Zn2Cd3In2S8 (space group F222); r2SCAN0 (remark: doubtful: it includes the strain energy of another functional's geometry); energy of mixing from Zn5In2S8 and Cd5In2S8 in the I-4m2 structure: 6.892 meV/atom
orthorhombic Zn3Cd2In2S8 (space group #22); hybrid DFT (HSE06) (remark: doubtful: it includes the strain energy of another functional's geometry); energy of mixing from Zn5In2S8 and Cd5In2S8 in the I-4m2 structure: 7.108 meV/atom